alpha-Al2O3 [R-3c], Ga on Al's site next to interstitial Cu, charge +3, spin 1, about C1 symmetry, nucleus: O with 4 Al at 1.91 to 2.12 Å and 1 Cu at 1.92 Å, 1.92 Å from the atom with the most spin, the lower in isotropic coupling's size of 2 such; HSE06; principal ¹⁷O hyperfine value (smallest in size) -3.92 MHz; principal ¹⁷O hyperfine value (middle in size) -4.00 MHz; principal ¹⁷O hyperfine value (largest in size) -48.0 MHz; core-polarization part of the isotropic ¹⁷O hyperfine coupling 11.5 MHz
monoclinic HfO2, complex of a tungsten atom occupying a hafnium lattice site and a silicon atom occupying a hafnium lattice site (W_Hf–Si_Hf), charge -2, spin 1, about C1 symmetry, nucleus: O with 1 Si at 1.67 Å and 2 Hf at 2.11 to 2.19 Å, 4.43 Å from the atom with the most spin; HSE06 (remark: may be spin-contaminated); principal ¹⁷O hyperfine value (smallest in size) 26.8 MHz; principal ¹⁷O hyperfine value (middle in size) 27.9 MHz; principal ¹⁷O hyperfine value (largest in size) 40.6 MHz; core-polarization part of the isotropic ¹⁷O hyperfine coupling -2.69 MHz